Computed values

Within LAK on r2SCAN geometries, an O atom (bonded to 2 In and 1 Zn at 1.91 to 2.09 Å) in amorphous phase of InGaZnO$_{4}$ (3 K/ps quench) (sample 7, generated by quenching, no defect introduced) (remark: such values missed their lab check; a learned potential made the glass) is found to have a C_Q(¹⁷O) of 4.94 MHz.

A Zn$_{Si}$ center in 3C-SiC (q = -2, without phonon-carrier scattering) was studied in r2SCAN + T-matrix and Boltzmann transport (remark: this method missed its lab check on dopants that give free carriers; the defect's scattering is probably a little low; may not be converged in the phonon mesh), where its defect concentration at which κ$_{latt}$(300 K) is 10% below its defect-free value equals 3.4e+18 per cm³ and its defect concentration at which κ$_{latt}$(300 K) is 50% below its defect-free value equals 9e+19 per cm³.

Within harmonic transition-state theory on rev-vdW-DF2, the loss of the N(CH3)2 ligand from Al(N(CH3)2)Cl2* to form AlCl2* and N(CH3)2* on the Al-terminated (110) surface of Al3Ti (remark: this method missed its lab check on barriers) is found to have a log10 of the rate constant of the forward reaction in s⁻¹ at 200 °C of 4.0, a log10 of the rate constant of the forward reaction in s⁻¹ at 300 °C of 5.7, a log10 of the rate constant of the forward reaction in s⁻¹ at 400 °C of 6.9, a log10 k$_{b}$ (s⁻¹ per site, unit coverages) at 300 °C of 7.7 and a log10 of the reactive sticking probability at 300 °C of 0.0.

the gas-phase dissociative ionization e⁻ + BMe(OiPr) → B(OiPr) + CH3⁺ + 2 e⁻ was studied in r2SCAN-D4//ωB97X-D3(BJ) (remark: not checked against measurements), where its E$_{th}$ (thermochemical, 0 K) equals 12.70 eV.

a vacancy of Hf in free-standing monolayer 1T-HfS2 was studied in rev-vdW-DF2 (remark: the same atoms are lower as another defect; such values missed their lab check), where its (0/2+) thermodynamic transition level above the valence band edge equals -0.26 eV, its (0/2+) thermodynamic transition level below the conduction band edge equals 1.48 eV and its vacuum-referenced (+2/0) charge transition level equals -6.78 eV.

HCOOH/Mo(321) was studied in optB88-vdW//rev-vdW-DF2 (remark: the same calculation in rev-vdW-DF2 missed its lab check on binding energies), where its adsorption Gibbs free energy ΔG$_{ads}$(T, p) at T = 200 °C and p = 10 Pa, harmonic approximation equals -0.49 eV, its adsorption Gibbs free energy ΔG$_{ads}$(T, p) at T = 300 °C and p = 10 Pa, harmonic approximation equals -0.22 eV and its adsorption Gibbs free energy ΔG$_{ads}$(T, p) at T = 400 °C and p = 10 Pa, harmonic approximation equals 0.03 eV.

Within rev-vdW-DF2, MeOH adsorbed on TiN(111), with a full layer of O in the places of the next N (molecularly adsorbed at 1.08 per nm²) (remark: not checked against measurements; an idealized termination) is found to have an adsorption energy E$_{ads}$ (negative = exothermic) of -0.38 eV.

Within r2SCAN with semicore states, a Zn atom (bonded to 4 O at 1.87 to 2.28 Å) in amorphous In-Zn oxide (In:Zn = 1:3) (defect-free, quenched sample 4) (remark: such values missed their lab check; a learned potential made the glass) is found to have a C_Q(⁶⁷Zn) of 41.8 MHz.

the gas-phase reaction Ru(C2H5)Cp(CO) + C6H5OH → RuH(OC6H5)(C2H5)Cp(CO) (second reactant: a molecular model of a phenolic hydroxyl; surface modeled: an oxidised carbon mask, or a resist) was studied in PBE0-D3(BJ)//ωB97X-D3(BJ) (remark: not checked against measurements; a species has a lower, rearranged form), where its ΔH$_{r}$(T = 298 K) equals 38.9 kJ/mol.

A P$_{Zr}$ center in t-ZrO$_{2}$ was studied in r2SCAN with HSE06 band edges (remark: the host's gap may be too narrow; this method missed its lab check), where its (-/+) thermodynamic transition level above the valence band edge equals 4.55 eV and its (-/+) thermodynamic transition level below the conduction band edge equals 1.16 eV.

Within DD-PBE0 on HSE06 geometries, the v$_{Si}$–Zn$_{Si}$ pair in Si-I (charge -1, spin 1/2, about Cs symmetry, nucleus: Si with 4 Si at 2.35 to 2.36 Å, 8.74 Å from the atom with the most spin, mean of 2 alike) is found to have a Voronoi spin population of the atom of 0.019 electrons.

the first activated complex formed as HF splits the silicon–oxygen bond of Si(OSiH$_{3}$)F$_{2}$-OSiH$_{3}$ (a cluster mimicking SiO$_{2}$) in aqueous solution (1 further explicit water, etchant at 1 mol/L, associative path; at this point: Si-F forms and H transfer) was studied in B3LYP-D4/C-PCM, where its distance between the central Si and the leaving O equals 1.624 Å, its magnitude of the imaginary vibrational frequency equals 188 cm^-1, its incipient Si–F bond length equals 2.049 Å and its attack angle relative to the bond to the leaving group equals 85 degrees.